ordered Ba₀.₂₅Sr₀.₇₅S in Cmmm by PET-OMAD-S+D3(BJ) (machine-learned potential) -> heat of formation -2.33 eV per atom
Ca2CuN2 in C2/m by r2SCAN+rVV10 -> average volume per atom 15.4 Å³ per atom
Si₇C in P4̄m2, +0.5% biaxial strain in the (001) plane by hybrid DFT (HSE06) (remark: doubtful) -> calculated direct gap E_g,dir 0.333 eV
Ca3In2Ge in Cmmm by DFT (r2SCAN) -> heat of formation -0.60 eV per atom
V₂CPb in P6₃/mmc by hybrid DFT (HSE06) -> average volume per atom 14.1 Å³ per atom
Sr₂PdCu in R3m by DFT (r2SCAN) -> average volume per atom 32.3 Å³ per atom
Co₂RhAl₃ in P4/mmm by mBEEF -> heat of formation -0.90 eV per atom
Ag₂Cu₃ in C2/m by DFT (PBEsol) -> lowest zone-center optical phonon frequency (negative if imaginary) 112.0 cm-1, λ_e-ph 0.146, mean free path of electrons at 300 K 36.63 nm
B3 aluminum phosphide, +3% shear strain between [110] and [001] by TM -> strain energy 3.507 meV per atom, shearing stress (τ) 1.852 GPa
GdFClI in R3m by SevenNet-l3i5+D3(BJ) (machine-learned potential) -> lowest zone-center optical phonon frequency (negative if imaginary) 68.33 cm-1
TiRu₃O₈ in Immm by vdW-DF -> mean density of states in a window of roughly ±0.4 eV centred on E_F 0.617 states/eV per atom
bismuth niobate in I4₁/a by DFT (LDA) -> directional harmonic mean hole mass ⟨1/m_h*⟩⁻¹ 1.281 m₀
SrAuZn2Ga in Imm2 by DFT (PBEsol) -> average volume per atom 20.3 Å³ per atom
TaNb₂W₂Ti in Cmmm by hybrid DFT (HSE06) -> lowest zone-center optical phonon frequency (negative if imaginary) -40.68 cm-1
HfPb2GeO8 in Immm by DFT (PBEsol) (remark: without LO-TO splitting) -> highest phonon wavenumber at q = 0 (without LO–TO splitting) 739 cm-1
In4P3As in P3m1, +1.6% uniaxial strain along [0001] by GFN1-xTB (tight binding) -> lowest zone-center optical phonon frequency (negative if imaginary) 30.84 cm-1
TiTeHI in R3m by DFT (r2SCAN) -> directional harmonic mean hole mass ⟨1/m_h*⟩⁻¹ 0.832 m₀
CuSiAsTe in R3m by HSE12+SOC -> calculated band-gap energy 0.00 eV
Na₆OTe₂ in Fm3̄m by DFT (r2SCAN) -> volumetric mass density 3.046 g/cm^3, nearest-neighbor distance averaged over all atoms 2.457 Å, cell length a 9.626 Å, first-shell ⟨d⟩ at the Na site 2.185 Å
Li₂La₄Pd₃Pt₃ in I4/mmm by HSEsol -> calculated band-gap energy 0.00 eV
Li3Ti3Ir3SnSi2 in Imm2, +1.5% biaxial strain in the (100) plane by PET-OMAD-S (machine-learned potential) -> lowest zone-center optical phonon frequency (negative if imaginary) 84.47 cm-1
Y3LuB4 in Cm, +0.8% biaxial strain in the (001) plane by DFT (r2SCAN) -> average volume per atom 18.2 Å³ per atom
TiGaAl in P4/nmm by MACE-MPA-0 (machine-learned potential) -> lowest zone-center optical phonon frequency (negative if imaginary) 87.54 cm-1
Sr₂AuSb in P4/mmm by GAM (remark: without LO-TO splitting) -> highest phonon wavenumber at q = 0 (without LO–TO splitting) 134 cm-1
K₂ScF₅ in P4/mmm by SG4 (remark: doubtful) -> directional harmonic mean hole mass ⟨1/m_h*⟩⁻¹ 4.616 m₀
Ca₂Al₂In in Immm by DFT (r2SCAN) -> λ_e-ph 0.613, mean free path of electrons at 300 K 5.647 nm
HfTi2S6 in P-31m, -0.5% biaxial strain in the (0001) plane by B1WC -> calculated direct gap E_g,dir 1.612 eV
Ca₄Ni in Pm3̄m by DFT (LDA) -> average volume per atom 31.2 Å³ per atom
ordered In₀.₂Al₀.₈P in R3m by DFT (PBEsol) -> transverse elastic wave velocity in the polycrystal 3.795 km s⁻¹, elastic Debye temperature θ_D 453.6 K
Sb₄Se₄BrCl₃ in Cm by r2SCAN+D3(BJ) -> m_e* 0.31 m₀
ordered SrMg₀.₅Zn₀.₅ in P4/mmm, +1.12% shear strain between [100] and [001] by HISS -> mean density of states in a window of roughly ±0.2 eV centred on E_F 0.680 states/eV per atom, Fermi velocity averaged over the Fermi surface 4.431 10⁵ m/s, strain energy 0.288 meV per atom, shearing stress (τ) 0.248 GPa
Zr₂Nb₂CN₃ in P4mm by WC -> mean density of states in a window of roughly ±0.2 eV centred on E_F 0.350 states/eV per atom